crystal, symmetry, functional, remark, result
ZnInAsTe, R3m, PBEsol, without LO-TO splitting, highest Γ-point phonon frequency 228 cm-1
monoclinic InGaBP₃, "Cm, monoclinic", PET-MAD-S 1.6 (machine-learned potential), -, Θ_D (elastic) 460.7 K
Ir2In2B, C2/m, HSE06, -, volume per atom 16 Å³ per atom
InSn2, Pnnm, LDA, doubtful: it includes the strain energy of another functional's geometry, heat of formation 0.1 eV per atom